DFT results

SiO2 on Si0.5Ge0.5(001) strained to Si, Si dangling bond (backed by two Si and one Ge, a centre of the Pb family) near the interface, 0.9 Å into the Si0.5Ge0.5 from interface 1, total charge 0, reaction: Si• + NH3 → Si-NH2 + H by r²SCAN+rVV10 (remark: one path at one site in one model; the bonds that change differ from those named; the released atom ends up bonded, not free; may include a change elsewhere in the stack; the products have a lower arrangement; not checked against measurements) → energy of the final state relative to the neutral dangling bond alone and NH3 in the gas -0.22 eV
threefold-coordinated Ge atom bonded to two Ge and one O, close to the Al2O3/Ge(001) interface, 0.3 Å into the Ge from interface 2, the lower (001) face of Ge against Al2O3, total charge 0, reaction: Ge• + NH3 → Ge-NH2 + H by RPBE (remark: one path at one site in one model; the bonds that change differ from those named; the released atom ends up bonded, not free; not checked against measurements) → energy of the final state relative to the neutral dangling bond alone and NH3 in the gas 1.47 eV
C3≡Si• dangling bond near the Al2O3/4H-SiC(0001) interface, 0.8 Å into the 4H-SiC from interface 1, the Si face, (0001), of 4H-SiC against Al2O3, total charge 0, reaction: Si• + NH3 → Si-NH2 + H by DFT (r2SCAN) (remark: one path at one site in one model; an end point may not be fully relaxed; not checked against measurements) → energy of the final state relative to the neutral dangling bond alone and NH3 in the gas -0.37 eV
Si3≡Si• dangling bond near the Al2O3/Si(001) interface, 0.5 Å into the Si from interface 2, the lower (001) face of Si against Al2O3, total charge 0, reaction: Si• + NH3 → Si-NH2 + H by HISS (remark: one path at one site in one model; the bonds that change differ from those named; the end is hardly a minimum; the products have a lower arrangement; not checked against measurements) → energy of the final state relative to the neutral dangling bond alone and NH3 in the gas 0.83 eV